Calculated properties

At the r2SCAN+rVV10 level, Pmmn Cu3Ge(001) on Fm-3m Cu(100), fit 2 shows a work of separation (WoS) of 2.90 J m-2, a shortest distance across the interface of 2.41 Å and a work function of Cu3Ge minus that of Cu of 0.0901 eV.

According to r2SCAN+rVV10 with HSE06 band edges, a SrCl2(110)/CuGaSe2(101) stack has a valence band step from CuGaSe2 to SrCl2 of -3.00 eV and a conduction band step from CuGaSe2 to SrCl2 of 2.29 eV.

At the r2SCAN+rVV10 level, PtGe2(101)/MgO(100), lattice match 2 shows a shortest distance across the interface of 2.01 Å and an interface dipole barrier of 1.17 eV.

At the r2SCAN+rVV10 level, Pt(001) on top of rutile-type ZnF2(100) shows an interlayer distance at the interface of 2.03 Å.

At the r2SCAN+rVV10 level, Ru(0001)/TiSb2(110), lattice match 4 shows a work of separation (WoS) of 3.33 J m-2, a shortest distance across the interface of 2.46 Å and a work function of Ru minus that of TiSb2 of 0.329 eV.

According to r2SCAN+rVV10 with HSE06 band edges, an ε-GaSe(0001)/NaNO3(0001) stack has a valence band step from NaNO3 to GaSe of 2.80 eV and a conduction band step from NaNO3 to GaSe of -0.552 eV.

At the r2SCAN level, tetragonal barium lanthanum iron oxide BaLaFe2O5 in P4/mmm, No. 123 shows a theoretical min. direct gap of 0.67 eV.

According to r2SCAN+rVV10 with HSE06 band edges, a LiCl(100)/HgCdTe2(100) [zincblende (110)] stack has a valence band step from HgCdTe2 to LiCl of -2.58 eV and a conduction band step from HgCdTe2 to LiCl of 4.88 eV.

According to r2SCAN+rVV10 with HSE06 band edges, a hexagonal CdSe(10-10)/BaS(100) stack has a valence band step from BaS to CdSe of 0.660 eV and a conduction band step from BaS to CdSe of -0.948 eV.

At the r2SCAN+rVV10 with HSE06 band edges level, PdS2/HfSe2 bilayer shows a conduction band step from HfSe2 to PdS2 of 0.741 eV.

At the r2SCAN+rVV10 level, RuO2(100)/BaF2(111), lattice match 3 (remark: this method failed a lab check: work of separation) shows a work of separation (WoS) of 0.734 J m-2.

At the r2SCAN+rVV10 level, TiN(100)/Bi2OS2(001) shows a shortest distance across the interface of 2.33 Å and an interface dipole barrier of -1.35 eV.

At the r2SCAN level, orthorhombic Pt4InSn intermetallic in Pmc21, No. 26 shows a K0 of 174 GPa.

According to r2SCAN with HSE06 band edges, PtSi on CdSe(0001) (remark: this method failed a lab check: a barrier's change between two contacts on one III–V crystal; this method failed a lab check: a barrier's change between two nitrides or other such compounds on Si or Ge) has an n-type Schottky barrier height of 0.145 eV and a p-type Schottky barrier height of 1.27 eV.

At the r2SCAN+rVV10 level, Pnma BaCl2(001) on Cmcm BaZnOS(011) shows a work of separation (WoS) of 0.478 J m-2, a shortest distance across the interface of 2.35 Å and an interface dipole barrier of 0.269 eV.

At the r2SCAN+rVV10 level, P63mc ZnO(10-10) on C2/m HgCdO2(100) shows a work of separation (WoS) of 0.936 J m-2, a shortest distance across the interface of 2.04 Å and an interface dipole barrier of 0.279 eV.

At the r2SCAN level, the Cu(Ir) alloy at 550 K shows a segregation free energy at grain boundaries (ΔF_seg) of -0.124 eV, a solute segregation energy at the strongest trapping site of -0.261 eV and a solute misfit volume of 3.79 Å³.

According to r2SCAN, GaSb(110) with a TiGe2 overlayer has an interfacial energy per unit area (γ_int) of 1.11 J m-2.

At the r2SCAN+rVV10 with HSE06 band edges level, a LiI(100)/SnF3(100) stack shows a valence band step from SnF3 to LiI of 1.89 eV and a conduction band step from SnF3 to LiI of 2.88 eV.

At the r2SCAN+rVV10 with HSE06 band edges level, MoO3/TeO2 bilayer (remark: unreliable, as it has next to no gap) shows a conduction band step from TeO2 to MoO3 of -2.58 eV.

At the r2SCAN level, tetragonal tantalum germanide Ta2Ge in I4/mcm, No. 140 shows a volumetric mass density of 14.37 g cm⁻³, a ΔE vs. competing phases of 59 meV per atom, a cohesive energy per atom of 6.93 eV per atom and an electronic density of states at the Fermi level N(EF) of 0.59 per eV per atom.

At the r2SCAN+rVV10 with HSE06 band edges level, a CsF(100)/Ba2CaWO6(110) stack shows a valence band step from Ba2CaWO6 to CsF of -1.79 eV and a conduction band step from Ba2CaWO6 to CsF of 1.31 eV.

At the r2SCAN+rVV10 with HSE06 band edges level, Fm-3m KCl(100) on I41/amd GdVO4(110) (remark: 4f levels left out) shows a valence band step from GdVO4 to KCl of 0.230 eV and a conduction band step from GdVO4 to KCl of 2.36 eV.

At the r2SCAN+rVV10 level, Fm-3m Au(111) on F-43m BeSe(110) shows a shortest distance across the interface of 2.34 Å and an interface dipole barrier of 0.228 eV.

At the r2SCAN+rVV10 level, P-3m1 Ag2F(01-11) on I4/mmm La2O2Te(103) (remark: this method failed a lab check: work of separation) shows a work of separation (WoS) of 1.21 J m-2.

At the r2SCAN+rVV10 level, AlN(10-10)/hexagonal BN(0001) shows a work of separation (WoS) of 0.371 J m-2, a shortest distance across the interface of 1.70 Å and an interface dipole barrier of 0.264 eV.

According to r2SCAN+rVV10, TaO2(100)/AlSb(111)B has a shortest distance across the interface of 1.79 Å and an interface dipole barrier of -0.234 eV.

At the r2SCAN+rVV10 level, rhombohedral LaAlO3(01-12)/NaInS2(10-14) shows a shortest distance across the interface of 2.12 Å.

According to r2SCAN+rVV10, PdCoO2(01-12)/Ga7Te10(01-12) has a shortest distance across the interface of 1.93 Å and an interface dipole barrier of 0.370 eV.

At the r2SCAN+rVV10 level, Fm-3m Ag(111) on R-3m Sr3V2O8(0001) (remark: this method failed a lab check: work of separation) shows a work of separation (WoS) of 0.555 J m-2.

At the r2SCAN+rVV10 with HSE06 band edges level, P-3m1 La2O3(01-11) on Fm-3m ThO2(111), fit 2 shows a valence band step from ThO2 to La2O3 of 0.0324 eV and a conduction band step from ThO2 to La2O3 of -0.725 eV.

According to r2SCAN+rVV10, TiGe2(111)/BaO(100) (remark: this method failed a lab check: work of separation) has a work of separation (WoS) of 0.881 J m-2.